Calculated properties

Calculations on amorphous indium gallium zinc oxide (In:Ga:Zn = 5:1:3 in atomic ratio) with interstitial hydrogen (averaged across samples) with DD-PBE0 + transition-state theory with r2SCAN prefactors (remark: a learned potential made the glass; the activation energy is too high, to judge by measurements) yield a common logarithm of the defect's diffusion coefficient in cm² s⁻¹, charge state +1, 100 °C of -19.1, a common logarithm of the defect's diffusion coefficient in cm² s⁻¹, charge state +1, 200 °C of -15.4 and a common logarithm of the defect's diffusion coefficient in cm² s⁻¹, charge state +1, 300 °C of -12.9.
With rev-vdW-DF2 with HSE06 band edges, we obtain for W on Al's site in GaAl3P4 (space group P-43m) (an ordered alloy, with the pure elements as reservoirs) (remark: not checked against measurements) an E_form (E_F at midgap) of 3.68 eV and a most stable charge state with the Fermi level at midgap of 1 e.
Calculations on gaseous MgH(NH2) (name: amidohydridomagnesium) with binary-encounter-Bethe (BEB) theory on G0W0 levels//ωB97X-D3(BJ) (remark: this method missed its lab check) yield a peak total electron-impact ionisation cross-section of 6.56 Å².
Calculations on a La-for-Zr substitution next to a F-for-O substitution in HZO (HfZrO4) (space group Pc) (polar orthorhombic phase, Hf and Zr in alternate (001) planes, charge -1, spin 1/2, on the O site with 1 Hf and 2 Zr at a mean 2.11 Å, about C1 symmetry, nucleus: Zr with 6 O at 2.11 to 2.42 Å and 1 F at 2.17 Å, with the most spin) with r2SCAN on HSE06 geometries (remark: hardly checked against measurements for such a metal; this charge is never the stable one; the orbital term is left out, and may be large; the isotropic part lacks core polarization; in a test radical the isotropic part was over 25% off the all-electron value) yield an anisotropic component (A∥ − A_iso)/2 of the ⁹¹Zr hyperfine tensor of -10.4 MHz.